2H-CuScO2 (P63/mmc), (10-10) surface / HSE06, as a correction to r2SCAN / electron affinity (EA) from the HSE06 hybrid functional: 2.06 eV / HSE06 ionization potential of the most stable surface: 5.72 eV
Sc3Mg3In2 (Pm) / r2SCAN+rVV10 / magnetic moment per atom: 0.0 μ_B/atom
ThRuSi$_3$ (No. 107) / r²SCAN / volumetric mass density: 7.83 g/cm^3 / formation energy with respect to competing phases: -27 meV atom⁻¹ / E$_{coh}$ per atom: 5.99 eV/atom / total DOS at the Fermi energy: 0.32 per eV per atom
Ta$_3$Nb$_2$B$_6$ (No. 65), (111) slab / r²SCAN / electron work function: 4.2 eV
CaMg$_7$Hg$_8$Cd$_{16}$Se$_{32}$ (No. 111) / HSEsol / volume: 28 Å3/atom
GeTe2 (Fdd2), (010) surface / HSE06, as a correction to r2SCAN+rVV10 / HSE06 ionisation potential (IP): 5.55 eV / electron affinity (EA) from the HSE06 hybrid functional: 4.27 eV
La$_2$FeGaO$_6$ (No. 14) / r²SCAN / shear elastic modulus: 85 GPa / Young's modulus of elasticity: 220 GPa
MnFeGa (No. 194) / r2SCAN, from the Fermi surface / ⟨ω$_p$⟩: 4.97 eV
chalcopyrite AgInS$_2$ (No. 122), (110) slab / r²SCAN / γ$_{surf}$: 0.5 J/m2
La2(CN2)3 (C2/m) / r2SCAN+rVV10 / E$_{form}$: -1.0 eV/atom; vs measured: La2(CN2)3 (phase not stated): formation enthalpy -229 kcal/mol (298 K)
Ti$_2$Be$_2$Ga (No. 127), (110) slab, slab: large / BEEF-vdW, on RPBE's structures / BEEF-vdW hydrogen adsorption energy E$_{ads}$: -1.07 eV
YMgCo$_2$Ni$_2$ (No. 44) / PBEsol / shear elastic modulus: 63 GPa / Young's modulus of elasticity: 163 GPa
YPt$_4$In$_4$ (No. 194), (0001) slab / RPBE (remark: on (0001), nearest to Pt) / dissociative adsorption barrier of gas-phase H$_2$ (RPBE): 0.76 eV / DFT-RPBE transition state energy for dissociative chemisorption of H$_2$: 0.76 eV
BaPbSi2O6 (Cmcm) / r²SCAN / optical dielectric constant calculated with r2SCAN: 3.19
SrYPd$_2$ (No. 123), (102) slab / r2SCAN+rVV10 / γ$_{surf}$: 1.1 J/m2
NaCaMgFeSi$_4$O$_{12}$ (No. 5) / r2SCAN+U / largest local moment: 4.03 Bohr magnetons / magnetisation μ$_{0M}$: 0.00 T / E(lowest non-FM order) − E(FM): -4 meV per magnetic atom